{"compound": "AgInSn", "space_group": "F-43m", "system": "(110) face, 9.3 Å film", "method": "GAM", "remark": "doubtful", "workfunction [eV]": 4.02}
{"compound": "NbWPd2Si2", "space_group": "P2_1/m", "system": "(010) face, 5.5 Å film", "method": "SevenNet-0 (machine-learned potential)", "specific surface energy [J m-2]": 1.64}
{"compound": "Hf2Zr3Sb3", "space_group": "P6_3/mcm", "system": "neutral Sb self-interstitial, 32-atom cell", "method": "r²SCAN", "electronic density of states near the Fermi level (within about 0.4 eV) [states/eV per atom]": 0.642}
{"compound": "TiNbVIr", "system": "(110) slab, about 13 Å thick, with Co for the outermost Ir", "method": "GGA-PBEsol", "electronic density of states near the Fermi level (within about 0.2 eV) [states/eV per atom]": 0.996}
{"compound": "Mn4Co5Ga", "space_group": "P4/mmm", "method": "N12", "electronic density of states near the Fermi level (within about 0.4 eV) [states/eV per atom]": 0.839, "DOS spin polarization near E_F [%]": 65.60, "highest spin moment of any atom [μB]": 2.735}
{"compound": "Mo2GaC", "space_group": "R3m", "system": "Mn at the Mo position (site 1 of 2), 7.14% Mn", "method": "GGA-PBEsol", "a [angstrom]": 3.001, "cell parameter along the c axis [angstrom]": 19.71, "mean dopant–neighbour distance over the 3 closest atoms [angstrom]": 1.998, "change in average atomic volume [%]": -0.855}
{"compound": "NiAs-type ScTe", "space_group": "P6_3/mmc", "method": "GGA-PBEsol", "electronic density of states near the Fermi level (within about 0.4 eV) [states/eV per atom]": 0.787}
{"compound": "InAl3N4", "space_group": "R3m", "system": "(11-20) face, 4.8 Å film", "method": "HSE", "mean nearest-neighbour distance [angstrom]": 1.851, "geometric slab thickness excluding atomic radii [angstrom]": 3.667, "shortest interatomic distance [angstrom]": 1.780}
{"compound": "Sc3Cu2Al", "space_group": "P4/mmm", "system": "(101) face, 6.1 Å film", "method": "r²SCAN", "specific surface energy [J m-2]": 1.65}
{"compound": "Mg3SSe2", "space_group": "Immm", "system": "(100) face, 9.5 Å film", "method": "BEEF-vdW", "remark": "doubtful: it includes the strain energy of another functional's geometry", "specific surface energy [J m-2]": 0.87}
{"compound": "Co2Pt2Ni3", "space_group": "I4/mmm", "system": "(001) surface, 12.2 Å film", "method": "GGA-PBEsol", "magnetic moment [Bohr magnetons per atom]": 0.84}
{"compound": "LaY11Ta4O28", "space_group": "C2/m", "method": "SCAN+rVV10", "theoretical widest DOS gap near the Fermi level E_F [eV]": 4.084, "theoretical ε(lowest unoccupied) − ε(highest occupied) [eV]": 4.084}